DFT results

A (11-20) slab of Cd5SSe2Te2 in R3m (6.7-Å-thick slab) was studied in PET-MAD-S 1.6 (machine-learned potential), where its γ_surf equals 0.34 J/m².

Within r²SCAN+rVV10, the (10-10) surface of NiAs-type CrSb in P63/mmc (13.7 Å film) (remark: doubtful: it includes the strain energy of another functional's geometry) is found to have a γ_surf of 1.16 J/m².

Within PBE, a (110) slab of NaCl-type CsI (11.1-Å-thick slab) is found to have a γ_surf of 0.13 J/m².

A (010) slab of Pt2GeSi in Pmc21 (6.1-Å-thick slab) was studied in PBE, where its γ_surf equals 1.58 J/m².

The (11-20) surface of Zn2SeTe in P3m1 (4.2 Å film) was studied in r²SCAN+D3(BJ) (remark: doubtful: it includes the strain energy of another functional's geometry), where its γ_surf equals 0.36 J/m².

Within PBEsol, the (001) surface of Cs2Te in Pnma (17.1 Å film) is found to have a γ_surf of 0.18 J/m².

Within PBE, a (100) slab of Pb5Se4Te in C2/m (12.6-Å-thick slab) (remark: doubtful: it includes the strain energy of another functional's geometry) is found to have a γ_surf of 0.33 J/m².

Within PBE, a (010) slab of Ti-Ir-Co-Al compound Ti2IrCo2Al in Amm2 (3.8-Å-thick slab) (remark: doubtful: it includes the strain energy of another functional's geometry) is found to have a γ_surf of 2.12 J/m².

Within PBE, a (100) slab of TaVO5 (tantalum vanadium oxide) in Pmn21 (7.5-Å-thick slab) is found to have a γ_surf of 0.38 J/m².

Within Stillinger-Weber (force field), a (11-20) slab of Zn2SSe in P3m1 (9.9-Å-thick slab) is found to have a γ_surf of 1.04 J/m².

Within PBE, a (010) slab of Nb2AsP in Imm2 (6.8-Å-thick slab) (remark: doubtful: it includes the strain energy of another functional's geometry) is found to have a γ_surf of 2.35 J/m².

Within PBEsol, a (11-20) slab of Mg3SSeTe in P3m1 (4.2-Å-thick slab) is found to have a γ_surf of 0.37 J/m².

A (11-20) slab of LiBiO3 (lithium bismuth oxide) in R-3c (10.9-Å-thick slab) was studied in LDA (remark: doubtful: it includes the strain energy of another functional's geometry), where its γ_surf equals 1.33 J/m².

Within PBE, a (001) slab of NaCl-type YSb (12.2-Å-thick slab) (remark: doubtful: it includes the strain energy of another functional's geometry) is found to have a γ_surf of 0.50 J/m².

Within PET-OMAD-S (machine-learned potential), a (110) slab of WGe2 (tungsten germanide) in I4/mmm (9.5-Å-thick slab) is found to have a γ_surf of 1.68 J/m².

The (10-10) surface of Mn2P in P-62m (15.6 Å film) was studied in PET-OMat-S (machine-learned potential), where its γ_surf equals 1.96 J/m².